With r²SCAN+rVV10, we obtain for the (10-12) facet of KNbTe2 in P63/mmc a surface energy of 0.52 J m-2.

With r²SCAN+rVV10, we obtain for the (11-2) surface of Zn6In5GaAs6Te6 in P1 a surface energy of 0.59 J m-2.

With r2SCAN meta-GGA, we obtain for the (211) surface of Ta3Ru8Al5 in Pm-3m a surface energy of 3.12 J m-2.

With r2SCAN meta-GGA, we obtain for the (100) surface of KNbO3 in P4mm a surface energy of 0.87 J m-2.